Simulation summary

Calculations on Ag2ZnSiTe4 (I-4) with r2SCAN+D4 yield a mean electron mass of 0.11 m_e.

Calculations on CaPb2Br6 (C2/m) with rVV10 yield a mean electron mass of 0.52 m_e.

Calculations on Sc4YN5 (I4/m) with DFT-r2SCAN (remark: doubtful) yield a mean electron mass of 0.24 m_e.

With BEEF-vdW, we obtain for Ag2SbAlTe4 (I-4) (remark: doubtful) a mean electron mass of 0.64 m_e.

With DFT-r2SCAN, we obtain for MgZn4Se5 (I-4) a mean electron mass of 0.15 m_e.

With DFT (LDA), we obtain for Au2WS4 (I-42m) a mean electron mass of 0.32 m_e.

With TASK, we obtain for K2BaMgP2 (P-4m2) a mean electron mass of 0.30 m_e.

Calculations on SrMgAsCl (R3m) with DFT-r2SCAN yield a mean electron mass of 0.25 m_e.

Calculations on Li2Mg2InGaO6 (C2) with r2SCAN+D3(BJ) yield a mean electron mass of 0.34 m_e.

Calculations on SrPdO3 (P63mc) with r2SCAN+D3(BJ) yield a mean electron mass of 1.60 m_e.

With DFT-r2SCAN, we obtain for Pb4SnS3TeSe (Imm2) (remark: doubtful: the cells may differ in a second way, such as a distortion that only some of them made, so their differences needn't come from the stated change) a mean electron mass of 0.17 m_e.

With DFT-PBEsol, we obtain for ScInAl2N4 (Cm) a mean electron mass of 0.60 m_e.

With DFT-PBEsol, we obtain for Cs2PbBr4 (C2/m) (remark: doubtful) a mean electron mass of 0.63 m_e.

Calculations on Na2AgAsTe4 (I-4) with DFT-r2SCAN (remark: doubtful) yield a mean electron mass of 0.93 m_e.

Calculations on GaAlBAs3 (P3m1) with DFT-r2SCAN yield a mean electron mass of 0.12 m_e.

Calculations on LiAlSe2 (P-3m1) with DFT-HSE06 yield a mean electron mass of 0.35 m_e.

Calculations on InGaAl2Sb4 (P-4m2) with DFT-r2SCAN yield a mean electron mass of 0.13 m_e.

With DFT-PBEsol, we obtain for BeZn3Te3S (Cm) a mean electron mass of 0.17 m_e.

With DFT (LDA), we obtain for BaCaF4 (I41/amd) a mean electron mass of 0.50 m_e.

With DFT-PBEsol, we obtain for KNaMg2Ge4O10F2 (C2/m) a mean electron mass of 0.44 m_e.

Calculations on LuInSe2 (Cm) with DFT-HSE06 (remark: doubtful) yield a mean electron mass of 0.41 m_e.

Calculations on AgCuZnSiSe4 (I-4) with DFT-PBEsol yield a mean electron mass of 0.09 m_e.

Calculations on GeSn2SiO8 (Cmm2) with MS0 yield a mean electron mass of 0.25 m_e.

Calculations on Zr2SSeTe2 (R3m) with DFT-HSE06 yield a mean electron mass of 0.87 m_e.